Computed values

## the aqueous cleavage of the Si-O bond of Si(OH)2F-OSi(OH)3 (a cluster model of SiO2) by H3PO4, 1 further explicit water, etchant at 1 mol/L, an alternative to the lowest path found, associative path
LC-ωPBE-D3(BJ)/SMD//B3LYP-D4 results
remark: this method missed its lab check
Gibbs energy barrier at 25 °C (largest rise from the reactants or any minimum reached first): 49.9 kJ/mol

## aqueous reaction between the OH⁻ anion and SiH(SiH3)(OH)-H (a cluster analogue of silicon) that breaks the Si–H bond, 3 further explicit waters, etchant at 1 mol/L, an alternative to the lowest path found, associative path
DLPNO-CCSD(T)/CBS//B3LYP-D4 plus ωB97M-V/SMD solvation results
remark: this method missed its lab check
Gibbs energy barrier at 25 °C (largest rise from the reactants or any minimum reached first): 63.6 kJ/mol

## aqueous-phase In–O bond scission by HF + H3O⁺ in the In2O3 model cluster In(OH)2(H2O)-OIn(OH)2(H2O), 3 further explicit waters, etchant at 1 mol/L, its parts already together, a path on which the metal first binds the new group
PBE0-D3(BJ)/SMD//B3LYP-D4 results
remark: this method missed its lab check; a structure keeps a stray imaginary mode; the metal has fewer neighbors than in many solids, so may react far more easily than its film; the metal may hold too few waters; ωB97M-V's barriers on metals are below measured ones; forms with a further bridge, which can be much lower, were left out
Gibbs energy barrier at 25 °C (largest rise from the reactants or any minimum reached first): 40.8 kJ/mol
log10 of the Eyring rate per bond in s⁻¹ (25 °C, 1 mol/L of preassociated etchant): 5.6

## aqueous cleavage of the Si-B bond of SiH2(OH)-BH3⁻ (a cluster model of boron-doped silicon) by OH⁻ with N(CH3)4⁺, 3 further explicit waters, etchant at 1 mol/L, its parts already together, direct path with no adduct
LC-ωPBE-D3(BJ)/SMD//B3LYP-D4 results
remark: this method missed its lab check
Gibbs energy barrier at 25 °C (largest rise from the reactants or any minimum reached first): 140.5 kJ/mol
log10 of the Eyring rate per bond in s⁻¹ (25 °C, 1 mol/L of preassociated etchant): -11.8

## Si–O bond cleavage in Si(OSiH3)F2-OSiH3 (a cluster model of SiO2) by F⁻ in aqueous solution, 4 further explicit waters, etchant at 1 mol/L, associative path
ωB97M-V/SMD//B3LYP-D4 results
remark: this method missed its lab check
Gibbs energy barrier at 25 °C (largest rise from the reactants or any minimum reached first): 49.8 kJ/mol
log10 of the Eyring rate per bond in s⁻¹ (25 °C, 1 mol/L of etchant): 4.1
log10 of the second-order Eyring rate constant per bond in L mol⁻¹ s⁻¹ (25 °C, dilute limit): 6.3

## the aqueous cleavage of the Si-O bond of Si(OH)F2-OSi(OH)3 (a cluster model of SiO2) by HF with H3PO4, 3 further explicit waters, etchant at 1 mol/L, its parts already together, associative path
r2SCAN-D4/SMD//B3LYP-D4 results
remark: this method missed its lab check
Gibbs energy barrier at 25 °C (largest rise from the reactants or any minimum reached first): 33.6 kJ/mol
log10 of the Eyring rate per bond in s⁻¹ (25 °C, 1 mol/L of preassociated etchant): 6.9

## cleavage of the Si–N bond in the cluster model Si(OSiH3)(NH2)2–NHSiH3 of silicon oxynitride by HF2⁻ and NH4⁺ in water, 3 further explicit waters, etchant at 1 mol/L, its parts already together, an alternative to the lowest path found, associative path
ωB97M-V/C-PCM//B3LYP-D4 results
remark: this method missed its lab check; ωB97M-V's Si-N barriers are far below those from measured etch rates
Gibbs energy barrier at 25 °C (largest rise from the reactants or any minimum reached first): 73.3 kJ/mol

## OH⁻-mediated scission of the Ge-O bond in Ge(OH)3-OH, in water, 3 further explicit waters, etchant at 1 mol/L, associative path
PBE0-D3(BJ)/SMD//B3LYP-D4 results
remark: this method missed its lab check
Gibbs energy barrier at 25 °C (largest rise from the reactants or any minimum reached first): 36.5 kJ/mol
log10 of the Eyring rate per bond in s⁻¹ (25 °C, 1 mol/L of etchant): 6.4

## the aqueous cleavage of the Al-N bond of Al(OH)2(H2O)-NH2 (a cluster model of AlN) by water, 3 further explicit waters, in pure water, hydrolysis
LC-ωPBE-D3(BJ)/SMD//B3LYP-D4 results
remark: this method missed its lab check; the metal has fewer neighbors than in many solids, so may react far more easily than its film; the metal may hold too few waters; ωB97M-V's barriers on metals are below measured ones
Gibbs energy barrier at 25 °C (largest rise from the reactants or any minimum reached first): 38.8 kJ/mol
log10 of the Eyring rate per bond in s⁻¹ (25 °C, in pure water): 6.0

## In-O bond cleavage of the In(OH)2(H2O)-OZn(OH)(H2O)2 cluster for an oxide of In, Ga, Zn or Sn such as IGZO or ITO, by H3PO4 in aqueous solution, 3 further explicit waters, etchant at 1 mol/L, a path on which the metal first binds the new group
r2SCAN-D4/SMD//B3LYP-D4 results
remark: this method missed its lab check; the metal has fewer neighbors than in many solids, so may react far more easily than its film; the metal may hold too few waters; ωB97M-V's barriers on metals are below measured ones; forms with a further bridge, which can be much lower, were left out
Gibbs energy barrier at 25 °C (largest rise from the reactants or any minimum reached first, even off the path): 27.1 kJ/mol

## Zr–O bond cleavage in Zr(OH)3-OZr(OH)3 (a cluster model of ZrO2) by F⁻ in aqueous solution, 6 further explicit waters, etchant at 1 mol/L, a path on which the metal first binds the new group
r2SCAN-D4/SMD//B3LYP-D4 results
remark: this method missed its lab check; the metal has fewer neighbors than in many solids, so may react far more easily than its film; the metal may hold too few waters; ωB97M-V's barriers on metals are below measured ones; forms with a further bridge, which can be much lower, were left out
Gibbs energy barrier at 25 °C (largest rise from the reactants or any minimum reached first): 48.0 kJ/mol
log10 of the Eyring rate per bond in s⁻¹ (25 °C, 1 mol/L of etchant): 4.4

## cleavage of the Si–O bond in the cluster model Si(NH2)3–OSiH3 of silicon oxynitride by OH⁻ and N(CH3)4⁺ in water, 3 further explicit waters, etchant at 1 mol/L, its parts already together, associative path
LC-ωPBE-D3(BJ)/SMD//B3LYP-D4 results
remark: this method missed its lab check
Gibbs energy barrier at 25 °C (largest rise from the reactants or any minimum reached first): 59.7 kJ/mol
log10 of the Eyring rate per bond in s⁻¹ (25 °C, 1 mol/L of preassociated etchant): 2.3

## aqueous-phase Ti–O bond scission by HF + H3O⁺ in the TiO2 model cluster Ti(OH)F2-OTi(OH)3, 3 further explicit waters, etchant at 1 mol/L, its parts already together, an alternative to the lowest path found, a path on which the metal first binds the new group
ωB97M-V/SMD//B3LYP-D4 results
remark: this method missed its lab check; the metal has fewer neighbors than in many solids, so may react far more easily than its film; the metal may hold too few waters; ωB97M-V's barriers on metals are below measured ones; forms with a further bridge, which can be much lower, were left out
Gibbs energy barrier at 25 °C (largest rise from the reactants or any minimum reached first): 65.8 kJ/mol

## aqueous cleavage of the Hf-O bond of Hf(OH)3-OZr(OH)3 (a cluster model of doped or mixed HfO2) by acid hydrolysis with H3O⁺, 3 further explicit waters, etchant at 1 mol/L, hydrolysis
PBE0-D3(BJ)/SMD//B3LYP-D4 results
remark: this method missed its lab check; a lower path may exist; the metal has fewer neighbors than in many solids, so may react far more easily than its film; the metal may hold too few waters; ωB97M-V's barriers on metals are below measured ones; forms with a further bridge, which can be much lower, were left out
Gibbs energy barrier at 25 °C (largest rise from the reactants or any minimum reached first): 57.5 kJ/mol
log10 of the Eyring rate per bond in s⁻¹ (25 °C, 1 mol/L of etchant): 2.7

## aqueous cleavage of the Si-Si bond of SiF3-SiH2PH2 (a cluster model of phosphorus-doped silicon) by F⁻, 3 further explicit waters, etchant at 1 mol/L, associative path
PBE0-D3(BJ)/SMD//B3LYP-D4 results
remark: this method missed its lab check
Gibbs energy barrier at 25 °C (largest rise from the reactants or any minimum reached first): 67.4 kJ/mol
log10 of the Eyring rate per bond in s⁻¹ (25 °C, 1 mol/L of etchant): 1.0

## cleavage of the Ti-O bond in Ti(OSiH3)2(OH)-OSiH3 (a model cluster for Ti silicate) by aqueous HF, 3 further explicit waters, etchant at 1 mol/L, a path on which the metal first binds the new group
r2SCAN-D4/SMD//B3LYP-D4 results
remark: this method missed its lab check; the metal has fewer neighbors than in many solids, so may react far more easily than its film; the metal may hold too few waters; ωB97M-V's barriers on metals are below measured ones; forms with a further bridge, which can be much lower, were left out
Gibbs energy barrier at 25 °C (largest rise from the reactants or any minimum reached first): 45.9 kJ/mol
log10 of the Eyring rate per bond in s⁻¹ (25 °C, 1 mol/L of etchant): 4.7